According to r2SCAN, β-brass (CuZn) (space group Pm-3m) has a density of 8.61 g/cm³, an energy above competing phases of 2 meV/atom, a cohesive energy of 2.78 eV/atom and a states at Fermi level of 0.23 per eV per atom. Experiment gives it a density of 8.32 g/cm³ (zhanghengite, calculated from X-ray cell). According to r2SCAN, calcium palladium oxide (CaPdO₂) (space group C2/m) has a density of 5.65 g/cm³, an energy above competing phases of 107 meV/atom and a cohesive energy of 4.82 eV/atom.